Calculated properties

We ran SCAN on GaTi (No. 129) and found that its electronic DOS in a window of about ±0.2 eV centered on the Fermi energy is 0.864 states/eV per atom and its average band velocity magnitude at E_F is 2.720 10⁵ m/s.